| Compound | Symmetry | Functional | Remark | ΔE relative to R3̄ [meV per atom] |
|---|---|---|---|---|
| Ba₂LuBiO₆ | C2/m, #12 | MACE-MPA-0 (machine-learned potential) | - | 0.03 |
| HgMoF₆ | P6₃/mmc, #194 | HSE06 | doubtful: it includes the strain energy of another functional's geometry | -0.53 |
| Sr₃Bi₂ | R3̄c, #167 | MS1 | doubtful: it includes the strain energy of another functional's geometry | 82.23 |
| RbGeCl₃ | Pmn2₁, #31 | PET-MAD-S 1.6 (machine-learned potential) | - | 39.09 |
| MgAgCl3 | P-31m | PBE0 | doubtful: it includes the strain energy of another functional's geometry | 17.00 |
| PtAgF₆ | C2/m, #12 | OFR2 | doubtful: it includes the strain energy of another functional's geometry | 23.17 |